{"formula": "Ba2Cu3O5", "sg": "Immm", "case": "(010) surface, 5.9 Å film", "xc": "r2SCAN+rVV10", "surface energy σ [J/m2]": 1.09}
{"formula": "marcasite-type NiSe2", "sg": "Pnnm", "xc": "r2SCAN+rVV10", "formation energy [eV/atom]": -0.28, "measured": "NiSe2 (Pa-3): formation enthalpy = -26 kcal/mol, or -0.376 eV/atom (298 K)"}
{"formula": "HfPdSi2 (010)", "sg": "Pmc2_1, orthorhombic", "case": "slab thickness = 20.9 Å", "xc": "LDA", "workfunction [eV]": 3.16}
{"formula": "Li3Ba2NbN4", "sg": "C2/c", "case": "neutral Nb vacancy, 60-atom cell", "xc": "PBEsol", "remark": "doubtful: a label or description may not fit the structure that was computed", "cell spin magnetic moment [Bohr magnetons]": 5, "highest spin moment of any atom [Bohr magnetons]": 0.856}
{"formula": "In7GaP6As2", "sg": "P3m1, trigonal", "case": "Sn_In defect (site 7 of 7), 1 in every 21 substituted", "xc": "r2SCAN", "remark": "doubtful", "ΔE_sub [eV]": 1.18}
{"formula": "GaAl3B2As6", "sg": "P3m1, trigonal", "case": "C_As defect (site 6 of 6), 1 in every 18 substituted", "xc": "SCAN+rVV10", "remark": "doubtful: it includes the strain energy of another functional's geometry", "ΔE_sub [eV]": 1.32}
{"formula": "In2AlSb3 (010)", "sg": "Imm2, orthorhombic", "case": "slab thickness = 13.6 Å", "xc": "r2SCAN", "⟨dNN⟩ [angstrom]": 2.735, "slab thickness between the outermost nuclei [angstrom]": 11.76, "shortest interatomic contact [angstrom]": 2.683}
{"formula": "TiMo5IrAg", "sg": "Pmm2, orthorhombic", "case": "neutral V_Mo defect (site 1 of 3), 32-atom cell, chemical potentials of the pure elements", "xc": "r2SCAN", "defect formation enthalpy ΔHf [eV]": 1.97}